Crystal  Symmetry  System  Theory  Remark  Result
a-Al₂O₃/a-InGa₃Zn₂O₈ interface with a nearby oxygen vacancy  -  depth in a-Al₂O₃ = 2.0 Å, relative to interface 1  HSE06  one site in one model; one charge is only metastable; the defect moves or rebonds away from this site; an unsure charge correction; a lower structure may be missing; this method missed its lab check  (+2/+1) charge transition level above the a-InGa₃Zn₂O₈ VBM 4.99 eV; (+2/0) charge transition level above the a-InGa₃Zn₂O₈ VBM 3.75 eV
gaseous Bi(OtBu)  -  name: (tert-butoxo)bismuth  G0W0@ωB97X-D3(BJ)//ωB97X-D3(BJ)  not checked against measurements  E_B of occupied level 7 (numbered from the HOMO, degenerate levels grouped) 12.6 eV; E_B of occupied level 8 (numbered from the HOMO, degenerate levels grouped) 13.1 eV; E_B of occupied level 9 (numbered from the HOMO, degenerate levels grouped) 13.9 eV; E_B of occupied level 10 (numbered from the HOMO, degenerate levels grouped) 15.2 eV; E_B of occupied level 11 (numbered from the HOMO, degenerate levels grouped) 15.4 eV; E_B of occupied level 12 (numbered from the HOMO, degenerate levels grouped) 16.8 eV
single O vacancy in the near-interface region of an amorphous SiO₂/(010)-oriented β-Ga₂O₃ structure  -  1.5 Å into the amorphous SiO2 from interface 1, at a site bonded to 2 Si, Fermi level at the VBM of β-Ga2O3, against O2 molecules  r²SCAN  one site in one model; includes a wider rearrangement of the stack; not checked against measurements  E_form(q = +2) 3.40 eV; E_form(q = +1) 5.40 eV
rutile TiO₂  P4₂/mnm, No. 136  nickel at the titanium position (NiTi), net magnetization 2 μB (q = +2), 1 μB (q = +1)  HSE06 + one-dimensional multiphonon theory  the same atoms are lower as another defect; the spin is unsure; one charge is never the lowest (negative U); depends on the cell's size; the host also self-traps holes; from an extrapolated curve; such values missed their lab check badly, and real capture can be far faster  direct non-radiative multiphonon capture cross-section for holes at 300 K, defect initially in charge state +1 4e-16 cm²; direct non-radiative multiphonon capture cross-section for holes at 150 K, defect initially in charge state +1 7.7e-17 cm²; direct non-radiative multiphonon capture cross-section for holes at 450 K, defect initially in charge state +1 8.5e-16 cm²; C_p (300 K, direct multiphonon capture, defect charge q = +1 before capture) 2.9e-09 cm³/s; E_a(σ_p) near 300 K, q = +1 before capture 0.06 eV
2H-AlN  -  sulfur at the nitrogen position complexed with sulfur at the nitrogen position (SN–SN), q = 0  r²SCAN  -  Al Bader charge (one atom, 1.8 Å from the defect center) 1.21 e; Al Bader charge (one atom, 2.6 Å from the defect center) 2.38 e; avg. Bader charge (2 Al sites, 2.7 Å from defect center) 2.38 e; Al Bader charge (one atom, 2.8 Å from the defect center) 2.39 e; N Bader charge (one atom, 2.8 Å from the defect center) -2.39 e; N Bader charge (one atom, 2.9 Å from the defect center) -2.40 e
reaction of adsorbed ZrBr₄ with adsorbed AlH₃ to adsorbed AlH₃Br and adsorbed ZrBr₃ on Al-terminated D0₂₃-ZrAl₃(110)  -  -  harmonic transition-state theory on optB88-vdW//rev-vdW-DF2  the same calculation in rev-vdW-DF2 missed its lab check on barriers; the barrier may be too low, as DFT didn't follow the whole path; a much lower path may exist  log10 of the forward rate constant in s⁻¹ at 200 °C, per site at unit coverages -3.0; log10 of the forward rate constant in s⁻¹ at 300 °C, per site at unit coverages -0.2; log10 of the forward rate constant in s⁻¹ at 400 °C, per site at unit coverages 1.7; log₁₀(k_−1/s⁻¹), reverse step, per site with θ = 1 for each reacting adsorbate, T = 300 °C 5.4
Mg/Mo co-doped tetragonal HfO₂ (P42/nmc) with 3.12% Mg and 3.12% Mo on the cation sites  -  stress-free, Hf₃₀MgMoO₆₄ SQS supercell, one configuration  r2SCAN+rVV10  not checked against measurements; the cell is held, and may deform if free  tr(ε_∞)/3 4.79
amorphous InGaZnO₄ surface with 6.9 OH groups per nm²  -  band of the O-H stretch of OH bonded to two Zn (one mode per cell) at the reacting site before the step O-H* + O-ZnEt* → (O)2Zn* + C2H6 (earlier: ZnEt2 binds at O-H and loses Et as C2H6), 1.2 nm² surface cell  GGA-PBEsol  such values missed their lab check in r2SCAN+rVV10; one small patch, and a learned potential made the glass  harmonic wavenumber 3646 cm^-1
gaseous ZrCl3(NHtBu)  -  name: (tert-butylamido)trichlorozirconium  G0W0@ωB97X-D3(BJ)//ωB97X-D3(BJ)  not checked against measurements  E_B of occupied level 7 (numbered from the HOMO, degenerate levels grouped) 12.7 eV; E_B of occupied level 8 (numbered from the HOMO, degenerate levels grouped) 12.9 eV; E_B of occupied level 9 (numbered from the HOMO, degenerate levels grouped) 13.1 eV; E_B of occupied level 10 (numbered from the HOMO, degenerate levels grouped) 13.8 eV; E_B of occupied level 11 (numbered from the HOMO, degenerate levels grouped) 14.4 eV; E_B of occupied level 12 (numbered from the HOMO, degenerate levels grouped) 14.7 eV
SiH₃N(C(CH₃)(NCH(CH₃)₂))(CH(CH₃)₂)* → SiH₂N(C(CH₃)(NCH(CH₃)₂))(CH(CH₃)₂)* + H* on the Co/Si-terminated CoSi₂(110) surface  -  -  harmonic transition-state theory on r2SCAN+rVV10//rev-vdW-DF2  the same calculation in rev-vdW-DF2 missed its lab check on barriers; a lower, chelated state may have been missed; it probably has a faster way to split  log₁₀ of the forward rate constant k_f (s⁻¹) at 200 °C 8.1; log₁₀ of the forward rate constant k_f (s⁻¹) at 300 °C 9.3; log₁₀ of the forward rate constant k_f (s⁻¹) at 400 °C 10.1
α-Al₂O₃  R3̄c, No. 167  fluorine at the oxygen position complexed with lanthanum at the aluminum position (FO–LaAl), charge-state-specific ground-state geometry  DD-r2SCAN  not checked against measurements  lowest principal elastic dipole moment at charge +1 and E_F = E_v (positive sign: defect expands the lattice) 26.8 eV; second-largest principal value of the elastic dipole tensor P_ij at q = +1 with the Fermi level at the valence band edge (positive sign for expansion) 35.4 eV; most positive principal value of the elastic dipole tensor for charge state +1, Fermi level pinned at the VBM (positive for an expansive defect) 37.3 eV
interstitial F in a non-crystalline In-Ga-Zn mixed oxide (In:Ga:Zn = 1:2:1 by moles of metal)  -  mean of the values at the individual sites  HISS + transition-state theory with r2SCAN prefactors  a learned potential made the glass; not checked against measurements; a lower hop is often missed; one hop doesn't show how mobile it is  decimal logarithm of the per-second rate for F hopping to another site over the lowest barrier, charge -1, at 100 °C -0.5; decimal logarithm of the per-second rate for F hopping to another site over the lowest barrier, charge -1, at 250 °C 3.3; decimal logarithm of the per-second rate for F hopping to another site over the lowest barrier, charge -1, at 400 °C 5.4
tetragonal niobium nitride (Nb₄N₃)  I4/mmm, No. 139  B bound to the N vacancy, the lowest of the inequivalent N sites, B coordinated by 6 Nb, vacancy formation included, B referenced to α-rhombohedral B, removed N to the pure element  r2SCAN+rVV10 on rescaled r2SCAN geometries  not checked against measurements; a site further from the vacancy may bind it more  dissolution energy neglecting zero-point vibrations 1.90 eV
N(ads) on Mo(110) predosed with Cl to 8.9 atoms per nm²  -  supercell area of 1.12 nm²  rev-vdW-DF2  the layer rearranges into a higher form than its reference, and a lower one may exist  total net Bader charge summed over the adsorbate atoms -1.36 e; ΔWF on adsorption 0.14 eV; largest harmonic frequency of the adsorbed species 664 cm^-1
a-GaZnO (Ga:Zn = 2:1)  -  O atom (bonded to 2 Ga and 1 Zn; 2.69 Å from the defect) at an O vacancy (charge 0; the missing O was bonded to 2 Ga and 1 Zn; nearest metals Ga at 1.4 Å, Zn at 1.7 Å, Ga at 1.8 Å, Zn at 3.3 Å and Ga at 3.5 Å)  HSE06 on r2SCAN geometries  such values missed their lab check; a learned potential made the glass  ¹⁷O NMR quadrupolar coupling parameter C_Q 5.28 MHz
the reaction SiCl2* → SiCl* + Cl* on Si-terminated Mo3Si(110) precovered with 8.9 C per nm²  -  1.35 nm² cell  harmonic transition-state theory on r2SCAN+rVV10//rev-vdW-DF2  the same calculation in rev-vdW-DF2 missed its lab check on clean surfaces' barriers; the surface itself rearranges; an adsorbed state may be short-lived; the saddle has no imaginary mode on a rigid slab; may include a further rebuilding of the surface  log₁₀ of the forward rate constant k_f (s⁻¹) at 200 °C 6.7; log₁₀ of the forward rate constant k_f (s⁻¹) at 300 °C 7.8; log₁₀ of the forward rate constant k_f (s⁻¹) at 400 °C 8.6
α-cristobalite SiO₂(101) surface with 2.4 OSi(CH3)3 and 2.4 OH groups per nm²  -  surface O atom (bonded to H and Si, and to B of the adsorbate; 3.3 Å below the adsorbate-free surface's top heavy atom) beside intact adsorbed BH3, coverage 0.61 × 10¹⁴ cm⁻²  r2SCAN on r2SCAN+rVV10 geometries  one of several forms of this termination; at best metastable, as a reacted form is lower  ground-state QTAIM charge of O -1.49 e; Bader charge on O in the core-hole state, including the charge of the hole -1.03 e
zircon-type ZrSiO₄  -  silicon vacancy (VSi), net spin moment: 1 μB for charge -1, 0 μB for charge -2, metastable defect configuration for charge -1  HSE06 + one-dimensional multiphonon theory  one charge is never the lowest (negative U); from an extrapolated curve; other routes probably dominate; depends on where the coupling is taken; such values missed their lab check badly, and real capture can be far faster  direct non-radiative multiphonon capture cross-section for holes at 300 K, defect initially in charge state -2 2.5e-16 cm²; direct non-radiative multiphonon capture cross-section for holes at 150 K, defect initially in charge state -2 1.9e-16 cm²; direct non-radiative multiphonon capture cross-section for holes at 450 K, defect initially in charge state -2 5e-16 cm²; C_p (300 K, direct multiphonon capture, defect charge q = -2 before capture) 1.5e-09 cm³/s; E_a(σ_p) near 300 K, q = -2 before capture 0.03 eV
a-InZnO (In:Zn = 2:1)  -  In atom (bonded to 5 O; 3.73 Å from the defect) at interstitial H (charge +1; as a hydroxyl; nearest metals In at 2.6 Å, In at 2.7 Å, In at 3.0 Å, In at 3.1 Å and In at 3.1 Å)  r²SCAN  such values missed their lab check, which had only other elements; a learned potential made the glass; includes a lasting rearrangement of the glass  quadrupole coupling constant C_Q of ¹¹⁵In 333 MHz; quadrupole asymmetry parameter η 0.34
RhAl  Pm-3m  Co on Al's site, rich limits set by the pure elements or spontaneous vacancies, ignoring other compounds  r²SCAN  not checked against measurements  Co impurity formation energy in the Rh-rich limit, referenced to bulk Co -0.15 eV; Co impurity formation energy in the Al-rich limit, referenced to bulk Co 1.63 eV
the gas-phase ligand exchange SiH2Br2 + BH3 → SiH3Br + BH2Br  -  -  PBE0-D3(BJ)//ωB97X-D3(BJ)  not checked against measurements  molar reaction enthalpy Δ_rH at T = 298 K -4.3 kJ/mol
hexagonal La2O3  P-3m1  Al on La's site next to Hf on La's site, charge -1, C1 symmetry, atom: the defect's Al, with 4 O, 1 Hf and 1 La as neighbours  r²SCAN  -  on-site force constant along the stiffest axis (all other atoms fixed) 29.1 eV/Å²; intermediate principal value of the onsite force-constant tensor Φ_ii (all other atoms clamped) 26.1 eV/Å²; lowest eigenvalue of the single-atom Hessian (all other atoms frozen) 18.6 eV/Å²
a 6-layer stack of H-MoTe2 in AbA BcB CaC AbA BcB CaC stacking  -  sites lettered from the bottom, anions in capitals  optB86b-vdW  not checked against measurements; sensitive to the choice of valence shells  binding energy per pair of adjacent layers 24.96 meV/Å^2
hydroxylated monoclinic ZrO2(001), with 7.5 bridging OH per nm²  -  surface O atom (bonded to 2 Zr, and to Hf of the adsorbate; level with the adsorbate-free surface's top heavy atom; one of 2 alike) beside reacted Hf(NMe2)4 (turned into C8H26HfN4 (with H2 from the slab, on O)), coverage 0.93 per nm²  HSE06 ΔSCF on r2SCAN+rVV10 geometries  its lab check passed, but had no case like this; other products may be lower  binding energy E_b of the oxygen 1s level with respect to the vacuum level of the surface without adsorbates (calibrated to one measured line) 534.56 eV; ΔE_B(O 1s) relative to the substrate line -0.48 eV
cubic tantalum carbide (TaC)  Fm3̄m, No. 225  indium at the carbon position (InC), rich limits from the elemental reference phases or the onset of spontaneous vacancy formation, neglecting secondary compound phases  RPBE on r2SCAN geometries  not checked against measurements  In impurity formation energy in the Ta-rich limit, referenced to bulk In 7.99 eV; In impurity formation energy in the C-rich limit, referenced to bulk In 8.41 eV
hydrolytic cleavage of the tungsten–oxygen bond of the WO₃ model compound WO₂(OH)-OWO₂OH by H₃O⁺ in aqueous acid  -  no extra explicit waters, [etchant] = 1 mol/L, by hydrolysis  ωB97M-V/SMD//B3LYP-D4  this method missed its lab check; rough, as its top isn't a saddle; the metal has fewer neighbors than in many solids, so may react far more easily than its film; the metal may hold too few waters; with so few waters the barrier may be far off; ωB97M-V's barriers on metals are below measured ones; forms with a further bridge, which can be much lower, were left out  in vacuo electronic energy contribution to the free energy of activation at 25 °C 62.3 kJ/mol; implicit-solvent correction to the activation free energy at 25 °C -29.0 kJ/mol; contribution of the zero-point energy change to the free energy of activation at 25 °C -2.2 kJ/mol; ΔH_therm contribution to ΔG‡(25 °C) -1.5 kJ/mol; −TΔ‡S (25 °C) 3.1 kJ/mol
cubic gallium aluminum phosphide (Ga₃AlP₄)  P4̄3m, No. 215  vanadium at the aluminum position, alloy with ordered site occupancies  DD-RSH-CAM  this method missed its lab check on levels  photoluminescence linewidth at 300 K for recombination of a valence-band hole with the defect in charge state -1 0.27 eV
interfacial Be in the Cu(111)/N-TiN(111) coincidence interface (N-terminated TiN)  -  most favorable segregation site, 1 solute per 0.66 nm², supercell with 4:3 surface cells, rotation angle 30°, in-plane strains in TiN of -2.4% and -2.4%  r²SCAN  an idealized interface, with no sites tried inside the TiN  r_min(Be–N) measured from the solute 1.69 Å; r_min(Be–Cu) measured from the solute 2.32 Å; Bader charge of the beryllium solute 1.68 e; V_Vor(Be solute) 9.4 Å3
amorphous 1:1:4 indium-gallium-zinc oxide  -  O atom (bonded to 4 Zn; 3.74 Å from the defect) at an O vacancy holding one H (charge +1; as H on metal; the missing O was bonded to 1 Ga and 2 Zn; nearest metals Ga at 1.8 Å, Zn at 2.1 Å, Zn at 2.8 Å, Zn at 3.2 Å and Zn at 3.3 Å)  HSE06 on r2SCAN geometries  such values missed their lab check; a learned potential made the glass  ¹⁷O NMR quadrupolar coupling parameter C_Q 3.13 MHz
La on Ni's site in amorphous Ni55W45  -  mean over sites  r²SCAN  a learned potential made the glass  Bader charge on the La atom 0.86 e; atomic volume of La from Bader analysis 17.1 Å3; La magmom 0 μ_B; d_min(La–X), X = any neighbouring atom 2.40 Å
Zn replacing Hf near the interface of an amorphous HfO₂ layer on amorphous InGa₃Zn₂O₈  -  z = 1.7 Å into a-HfO₂ (z = 0 at interface 1), bonding neighbors: 6 O  TASK  one site in one model; a metastable level in HSE06; not converged with the cell's size; the same calculation in HSE06 missed its lab check  (-1/-2) charge transition level above the a-InGa₃Zn₂O₈ VBM 0.76 eV
dissociation of adsorbed SiCl₄ into adsorbed SiCl₃ and Cl on Br-covered, Si-terminated tetragonal MoSi₂(112) (6.5 Br nm⁻²)  -  supercell area of 1.24 nm²  r2SCAN+rVV10//rev-vdW-DF2  the same calculation in rev-vdW-DF2 missed its lab check on clean surfaces' barriers; the layer has a lower arrangement that the search missed; the surface itself rearranges; the layer rearranges into a higher form than its reference, and a lower one may exist; it binds differently on the clean surface  ΔΔE_TS (covered − clean, each vs. gas phase) 1.10 eV